Calculated properties

[transition-state theory on optB88-vdW//r2SCAN+rVV10 (no better than guessing on published processes)] Si(110) fully terminated by H, one per topmost Si atom, versus a-SiO2 bearing 4.1 OH nm⁻², initial uptake of GeCl4 with no inhibitor, precursor pressure of 10 Pa (remark: r2SCAN+rVV10 missed its lab check on sticking probabilities; first steps on ideal surfaces, not a film's selectivity; one patch of a glass that a learned potential made; the limits are for a further step that takes 1 s or no time; the reference surface relaxed to a lower form; the slab has a lower form; this approach missed its lab check on selectivity; uptake on SiO2 may be too high): lower limit of log10 of the uptake rate on hydrogen-terminated silicon (110) over that on SiO2 at 400 °C = -10.5, lower limit of log10 of the uptake rate on hydrogen-terminated silicon (110) over that on SiO2 at 500 °C = -9.1, lower limit of log10 of the uptake rate on hydrogen-terminated silicon (110) over that on SiO2 at 600 °C = -7.9, upper estimate of the decadic logarithm of the uptake-rate ratio of H-terminated Si(110) to SiO2 at 400 °C = -6.3, upper estimate of the decadic logarithm of the uptake-rate ratio of H-terminated Si(110) to SiO2 at 500 °C = -5.4, upper estimate of the decadic logarithm of the uptake-rate ratio of H-terminated Si(110) to SiO2 at 600 °C = -4.7